Computed values

[LDA] Ruddlesden-Popper Sr5Ti4O13, (001) film at +3% biaxial strain, space group Cmc21 (remark: not checked against measurements): strain energy relative to the stress-free cell = 359.2 meV per formula unit, mean in-plane stress (positive if tensile) = 6.3 GPa
[PBEsol] rutile TiO2 with 2 Al_Ti and 1 V_O per 8-f.u. cell, lowest-energy config. found, (001) film, ε_biaxial = 0%, SG Cm (remark: not checked against measurements): strain energy relative to the stress-free cell = 0.0 meV per formula unit, mean in-plane stress (positive if tensile) = 0.0 GPa
[r2SCAN+rVV10] rutile TiO2, (110) film clamped to the lattice of MoO2, space group Imma (remark: not checked against measurements): strain energy relative to the stress-free cell = 175.4 meV per formula unit, mean in-plane stress (positive if tensile) = -8.7 GPa, strain imposed on the film's plane through the basal lattice constant (positive if tensile) = 5.76 %, strain imposed on the film's plane through lattice constant c (positive if tensile) = -5.76 %
[r2SCAN+rVV10] rutile TiO2 with 2 Sc_Ti and 1 V_O per 8-f.u. cell, most stable configuration found, (110)-oriented film, +2% in-plane biaxial strain, Imm2 symmetry (remark: not checked against measurements; for one orientation of the dopants): strain energy relative to the stress-free cell = 40.7 meV per formula unit, mean in-plane stress (positive if tensile) = 9.6 GPa
[r2SCAN+rVV10] anatase cell of 8 TiO2 units with 1 of its titanium atoms replaced by silicon, Cm phase under -2% (101) epitaxial strain (remark: not checked against measurements): strain energy relative to the stress-free cell = 23.6 meV per formula unit, mean in-plane stress (positive if tensile) = -5.6 GPa
[LDA] Ca2TiO4 member of the Ruddlesden-Popper homologous series, (001) layer biaxially strained by +2%, P42/ncm space group (remark: not checked against measurements): strain energy relative to the stress-free cell = 26.8 meV per formula unit, mean in-plane stress (positive if tensile) = 2.4 GPa
[PBEsol] perovskite SrTiO3, (111) film clamped to the lattice of SrIrO3, space group Cc (remark: not checked against measurements; its symmetry isn't settled): strain energy relative to the stress-free cell = 8.5 meV per formula unit, mean in-plane stress (positive if tensile) = 2.7 GPa, imposed biaxial strain (positive if tensile) = 0.88 %
[LDA] perovskite SrTiO3 with 1 La for Sr and 1 Al for Ti in 4 formula units, lowest arrangement found, (110) film clamped to the lattice of SrRuO3, space group P1 (remark: not checked against measurements; for one orientation of the dopants): strain energy relative to the stress-free cell = 11.3 meV per formula unit, mean in-plane stress (positive if tensile) = 3.1 GPa, imposed biaxial strain (positive if tensile) = 1.01 %
[LDA] rutile TiO2, (100) film strained 25% of the way to the lattice of RuO2, space group Pnnm (remark: not checked against measurements): strain energy relative to the stress-free cell = 6.9 meV per formula unit, mean in-plane stress (positive if tensile) = 2.5 GPa, strain imposed on the film's plane through the basal lattice constant (positive if tensile) = -0.67 %, strain imposed on the film's plane through lattice constant c (positive if tensile) = 1.35 %
[r2SCAN+rVV10] perovskite-phase SrTiO3 with Ba occupying 4 of the Sr sites in 8 formula units, one quasi-random cell, (001) film at +3% biaxial strain, space group Ama2 (remark: not checked against measurements; for one orientation of the dopants): strain energy relative to the stress-free cell = 57.5 meV per formula unit, mean in-plane stress (positive if tensile) = 4.6 GPa
[PBEsol] (La, Al) co-substituted perovskite SrTiO3 (1 La on Sr sites and 1 Al on Ti sites per 4 formula units), (111) epilayer, +2% biaxial strain, most stable atomic arrangement identified, sp. gr. P1 (remark: not checked against measurements; for one orientation of the dopants): strain energy relative to the stress-free cell = 48.8 meV per formula unit, mean in-plane stress (positive if tensile) = 6.7 GPa
[PBEsol] CaZrO3 (perovskite), (001) thin film at a biaxial misfit strain of 0%, Pnma symmetry (remark: not checked against measurements): strain energy relative to the stress-free cell = 0.0 meV per formula unit, mean in-plane stress (positive if tensile) = 0.0 GPa
[LDA] rock-salt polymorph of MgO, epitaxial (001) film fully strained on NbN, I4/mmm phase (remark: not checked against measurements): strain energy relative to the stress-free cell = 77.7 meV per formula unit, mean in-plane stress (positive if tensile) = 13.0 GPa, imposed biaxial strain (positive if tensile) = 4.72 %
[r2SCAN+rVV10] TiO2 (anatase), (112) layer biaxially strained by -1%, C2/c space group (remark: not checked against measurements): strain energy relative to the stress-free cell = 5.0 meV per formula unit, mean in-plane stress (positive if tensile) = -2.4 GPa
[r2SCAN+rVV10] rutile TiO2, (100) film strained 25% of the way to the lattice of RhO2, space group Pnnm (remark: not checked against measurements): strain energy relative to the stress-free cell = 5.2 meV per formula unit, mean in-plane stress (positive if tensile) = 2.0 GPa, strain imposed on the film's plane through the basal lattice constant (positive if tensile) = -0.61 %, strain imposed on the film's plane through lattice constant c (positive if tensile) = 1.14 %
[LDA] perovskite-phase SrTiO3 with Zr occupying 1 of the Ti sites in 4 formula units, epitaxial (111) film, 0% in-plane biaxial strain, P1 symmetry (remark: not checked against measurements; for one orientation of the dopants): strain energy relative to the stress-free cell = 1.3 meV per formula unit, mean in-plane stress (positive if tensile) = 0.1 GPa